formula  case  theory  remark  lower limit of log_10[R_uptake(Ru(0001))/R_uptake(SiO2)] at 150 °C  upper limit of log10(R_Ru(0001)/R_SiO2) for uptake at 150 °C
clean Ru(0001) vs. amorphous SiO2 with 4.1 OH/nm²  initial uptake of (2,4-dimethylpentadienyl)(ethylcyclopentadienyl)ruthenium after the inhibitor butanal (100 Pa; a full layer wherever it stays), precursor at 10 Pa  transition-state theory on r2SCAN+rVV10 (no better than guessing on published processes)  this method missed its lab check on sticking probabilities; first steps on ideal surfaces, not a film's selectivity; one patch of a glass that a learned potential made; the limits are for a further step that takes 1 s or no time; the slab has a lower form; this approach missed its lab check on selectivity; uptake on Ru(0001) may be too high; uptake on SiO2 is rough  -10.9  -3.2